First-principles data

CdHg2Te3 (#22), (110)-oriented surface, film thickness 6.0 Å; HSE06 hybrid DFT (remark: doubtful: it includes the strain energy of another functional's geometry); specific surface energy -0.3 J/m^2
AlMnSi (#107), (110)-oriented surface, film thickness 6.4 Å; vdW-DF-C09 (remark: doubtful: it includes the strain energy of another functional's geometry); specific surface energy 2.3 J/m^2
indium phosphide (InP) (#136), (001)-oriented surface, film thickness 6.2 Å; HISS (remark: doubtful: it includes the strain energy of another functional's geometry); specific surface energy 0.8 J/m^2; vs observed: InP (F-43m): surface energy = 0.86 J/m² ((110) face, fracture surface energy)
BaO4 (C2/c), (100) surface, 4.9 Å film; mBEEF (remark: doubtful: it includes the strain energy of another functional's geometry); specific surface energy 0.3 J/m^2
As4Ca3Pd2 (#12), (001)-oriented surface, film thickness 16.1 Å; r²SCAN+SOC; specific surface energy 0.7 J/m^2
BaRhPd2Ga4 (R-3m), (11-20) surface, 4.2 Å film; vdW-DF-cx (remark: doubtful: it includes the strain energy of another functional's geometry); specific surface energy 1.2 J/m^2
Te4Ti5 (#87), (110)-oriented surface, film thickness 21.4 Å; DFT (PBEsol); specific surface energy 0.5 J/m^2
GaGeLaZn2 (#44), (100)-oriented surface, film thickness 8.5 Å; DFT (PBEsol); specific surface energy 1.1 J/m^2
CoGeHf (#62), (100)-oriented surface, film thickness 16.0 Å; r2SCAN meta-GGA; specific surface energy 2.3 J/m^2
CdCs2K2P2 (#166), (11-20)-oriented surface, film thickness 8.6 Å; DFT (PBEsol); specific surface energy 0.3 J/m^2
MnSn2Te4 (#12), (100)-oriented surface, film thickness 13.5 Å; DFT (PBEsol); specific surface energy 0.3 J/m^2
As2NbRh (#62), (100)-oriented surface, film thickness 8.5 Å; MACE-MPA-0 (machine-learned potential); specific surface energy 1.4 J/m^2